HSE predicts that B₃Fe₂ in #63 has a theoretical band gap of 0.00 eV.
LAK predicts that Ag₈Li in #164 has a density of states within about 0.2 eV of the Fermi level of 0.266 states/eV per atom.
r²SCAN predicts that LaSeTeTl in #160 has a volume of 35.3 Å³/atom.
MACE-MPA-0 (machine-learned potential) predicts that Ta4WC4 in I4/m has a shear modulus (Hill average) of 155.7 GPa, a Young's modulus (Hill average) of 398.9 GPa, an elastic constant C11 of 488.7 GPa, an elastic constant C12 of 190.0 GPa, an elastic constant C13 of 182.4 GPa and an elastic constant C33 of 672.3 GPa.